DFT results

Crystal & Symmetry & Theory & Formation energy [eV per atom] \\
\hline
Ac$_{2}$RaO$_{4}$ & Pnma & HSE06 & -3.09 \\